Pb$_4$HgSTe$_4$ in R$\bar{3}$m, No. 166
functional: PBEsol
theoretical density: 8.571 g/cm3
average nearest-neighbor distance: 3.088 Å
unit-cell edge length a: 4.426 Å
unit cell dimension c: 53.87 Å
average distance from the Hg site to its 6 nearest neighbors: 3.039 Å

Zn$_2$STe in P3m1, No. 156, uniaxial strain ε = +1% along [11$\bar{2}$0]
functional: MACE-MPA-0 (machine-learned potential)
remark: without LO-TO splitting
top zone-centre optical mode: 285 cm-1

W$_2$Zr$_2$S$_7$Se in P3m1, No. 156
functional: r2SCAN
remark: doubtful: it includes the strain energy of another functional's geometry
formation energy from the elements: -1.10 eV per atom

RuIr$_3$ in Cmmm, No. 65
functional: LDA
V/N: 13.6 A^3/atom